Computed values

HSE06 on r²SCAN geometries run on amorphous InGaZnO4 of low density (5.53 g/cm³), O atom (bonded to 1 In and 3 Zn; 3.70 Å from the defect) at an O vacancy holding one H (charge -1; as H on metal; the missing O was bonded to 2 In and 1 Ga; nearest metals In at 1.9 Å, Ga at 1.9 Å, In at 2.1 Å, Zn at 3.9 Å and Zn at 3.9 Å) (remark: such values missed their lab check; a learned potential made the glass; metals trap two of the electrons, and in HSE06 such forms are almost never as stable as charge +1) finished: C_Q(¹⁷O) = 2.31 MHz